Computed values

silver iodide (AgI) in #164; HSE06+D3; net magnetic moment μ 0.00 μB per atom
NiPd3 in P4/mmm; r²SCAN; shear modulus μ 70 GPa; Young's modulus E 186 GPa
Re2Ca2LiCsO10 in #129; r²SCAN; formation energy per atom -2.34 eV/atom
AlYCaGeO6 in #73; r²SCAN; bulk modulus B 144 GPa